Calculated properties

hydroxylated (0001) surface of wurtzite ZnO with 5.6 bridging OH groups per nm², Zn atom (in C2H5Zn; bonded to C, and to 2 O of the surface) of reacted ZnEt2 (split into C2H5Zn (on O) and C2H5 (on Zn)), θ = 0.92 nm⁻² | r2SCAN ΔSCF on r2SCAN+rVV10 geometries (remark: not checked against measurements; the slab has an unscreened polarization field; other products may be lower) | core-level Zn 2p3/2 binding-energy shift (relative to Zn bonded to 2 C in gaseous ZnEt2): -3.61 eV | initial-state part of the Zn 2p3/2 shift (relative to Zn bonded to 2 C in gaseous ZnEt2): -2.69 eV | final-state (screening) part of the Zn 2p3/2 shift (relative to Zn bonded to 2 C in gaseous ZnEt2): -0.92 eV